Computed values

A vacancy–P defect pair (V_N–P_Si) in β-Si3N4 (charge +1, spin 1/2, on the N site with 3 Si at a mean 1.74 Å, about C1 symmetry, nucleus: N with 1 P at 1.68 Å and 2 Si at 1.75 to 1.77 Å, 1.68 Å from the atom with the most spin) was studied in PBEsol on HSE06 geometries (remark: this charge is never the stable one), where its isotropic ¹⁴N hyperfine coupling a equals 14.4 MHz, its axial ¹⁴N hyperfine coupling b (A∥ = a + 2b) equals 2.25 MHz, its quadrupole coupling eQVzz/h of ¹⁴N equals -2.83 MHz and its net spin on the atom (in its Voronoi cell) equals 0.044 electrons.